First-principles data

(010)-oriented orthorhombic MoSi$_2$C$_3$ surface [#44], thickness t = 4.8 Å | PBEsol | DOS within ~0.2 eV of E$_F$ 0.156 states/eV per atom
hcp Ag [P63/mmc], (0001) surface, 11.7 Å film | SCC-DFTB (tight binding) | DOS within ~0.2 eV of E$_F$ 0.364 states/eV per atom
trigonal TiNbC [#156] | PBEsol | DOS within ~0.2 eV of E$_F$ 1.014 states/eV per atom | mean magnitude of the group velocity on the Fermi surface 2.518 10⁵ m/s
(100)-oriented orthorhombic ordered NiGe$_{0.5}$Si$_{0.5}$ surface [#31], thickness t = 5.1 Å | PBE | DOS within ~0.2 eV of E$_F$ 0.487 states/eV per atom
tetragonal tungsten silicide | PBEsol | DOS within ~0.2 eV of E$_F$ 0.090 states/eV per atom
(001)-oriented orthorhombic Al$_2$Cu surface [#71], thickness t = 4.1 Å | RPBE | DOS within ~0.2 eV of E$_F$ 0.373 states/eV per atom
TaSi2C3 [P3m1], (11-20) surface, 7.9 Å film | LDA | DOS within ~0.2 eV of E$_F$ 0.199 states/eV per atom
(100)-oriented orthorhombic ZrPtSi$_2$ surface [#31], thickness t = 8.2 Å | BLYP | DOS within ~0.2 eV of E$_F$ 0.380 states/eV per atom
(0001)-oriented hcp lutecium surface, thickness t = 16.4 Å | PBE+SOC | DOS within ~0.2 eV of E$_F$ 2.093 states/eV per atom
CoNiSi4 [P4/mmm], (101) surface, 9.3 Å film | PW91 | DOS within ~0.2 eV of E$_F$ 0.232 states/eV per atom
(100)-oriented tetragonal VCoB$_2$ surface [#119], thickness t = 5.9 Å | PBEsol | DOS within ~0.2 eV of E$_F$ 0.755 states/eV per atom
(11-20)-oriented hexagonal Nb$_2$CN surface [#187], thickness t = 8.9 Å | optB88-vdW | DOS within ~0.2 eV of E$_F$ 0.647 states/eV per atom